First-principles data

formula, space group, system, functional, remark, result
Ta5Ru, P4/mmm, "(110) surface, 11.3 Å film", DFT (r2SCAN), -, N(E) within ~0.2 eV of EF 0.885 states/eV per atom
InGaBAs3, Imm2, "phosphorus substituting for arsenic (next to 2 B), substitution level 1/15", evGW0@r2SCAN, -, calculated largest spacing between adjacent energy levels near the Fermi level 0.573 eV; calculated electronic gap between occupied and empty levels 0.573 eV
Au6AgSn8, R-3, -, DFT (PBEsol), -, K0 75 GPa
NaNiO6I(11-20) surface, P312, film thickness 9.9 Å, hybrid DFT (HSE06), -, mean distance to the closest neighbouring atom 1.874 Å; film thickness measured between the outermost atomic centers 10.29 Å; shortest interatomic distance d_min 1.744 Å
BaGeO3(100) surface, P212121, film thickness 6.8 Å, DFT (r2SCAN), -, electron affinity 1.38 eV
Ta4AuSiC2, P-6m2, -, r2SCAN+D3(BJ), -, average volume per atom 14.1 Å^3/atom
La2ScAg, P4mm, "neutral scandium on the silver site, 32-atom simulation cell, with respect to the elemental phases", BEEF-vdW, doubtful: it includes the strain energy of another functional's geometry, formation energy 0.98 eV
HfTiAsP, P-3m1, "(11-20) surface, 3.6 Å film", hybrid DFT (HSE06), -, vacuum work function 4.73 eV
Cs2SCl4Br2, I4/mmm, "(100) surface, 11.1 Å film", HSE03, -, calculated Eg^dir 2.819 eV
Zr2Co3Al, P63/mmc, -, hybrid DFT (HSE06), -, N(E) within ~0.4 eV of EF 0.572 states/eV per atom
MgLa4Zn3, Pmmm, "strontium substituting for lanthanum (next to 6 La, 2 Mg and 6 Zn), substitution level 1/16", DFT (PBEsol), -, substitution energy E_sub 0.34 eV
Ge8Si5C3, Cm, "neutral silicon monovacancy (site 5 of 5), 48-site supercell", DFT (r2SCAN), -, average outward relaxation of the first-neighbor shell around the defect 0.212 Å; largest displacement magnitude among host-lattice atoms 0.703 Å
SrZnGa2, Cmcm, -, PET-OMAD-S (machine-learned potential), -, Hill-averaged shear modulus GH 29.67 GPa; isotropic Young's modulus in the Voigt–Reuss–Hill (VRH) scheme 74.42 GPa; Hill-averaged Poisson ratio 0.254; longitudinal wave velocity of the polycrystalline aggregate 3.893 km/s; S-wave velocity of the polycrystalline material 2.235 km/s; Debye characteristic temperature from elastic data 270.3 K
ZrNiAuAl(10-10) surface, P-3m1, film thickness 3.7 Å, N12, doubtful: it includes the strain energy of another functional's geometry, surface formation energy 2.14 J/m^2
Sn3Ge4C, P3m1, -, DFT (r2SCAN), -, lattice parameter a 4.049 Å; cell parameter along the c axis 13.53 Å
TaSe3, P21/m, "Pt substituting for Ta (site 2 of 2), 1 in 8", hybrid DFT (HSE06), -, N(E) within ~0.4 eV of EF 0.229 states/eV per atom
L12 Pt3In, Pm-3m, "niobium substituting for indium, substitution level 1/8", rMS-RPBEl, doubtful, substitution energy E_sub -2.21 eV
KNaPdS2, Cmc21, -, HISS, -, calculated Eg^dir 3.306 eV
Ba4SrZn5(110) surface, P4/mmm, film thickness 11.2 Å, DFT (PBEsol), -, N(E) within ~0.2 eV of EF 0.897 states/eV per atom
Ag3Al5, P2/m, "neutral aluminum monovacancy (next to 5 Ag and 7 Al), 32-site supercell", hybrid DFT (HSE06), -, N(E) within ~0.4 eV of EF 0.285 states/eV per atom
ZnAl(100) surface, P4/nmm, film thickness 12.7 Å, hybrid DFT (HSE06), -, calculated band gap 0.00 eV
CuHgF5, P-1, -, DFT (PBEsol), -, largest local magnetic moment (spin contribution) 0.867 μ_B
TaPt2, -, "thin film exposing the (001) face, roughly 10 Å in thickness, outermost Pt sites occupied by Ni", hybrid DFT (HSE06), -, calculated band gap 0.00 eV
Mg3Ga, P-6m2, "(11-20) surface, 7.9 Å film", HISS, doubtful: it includes the strain energy of another functional's geometry, surface formation energy 0.67 J/m^2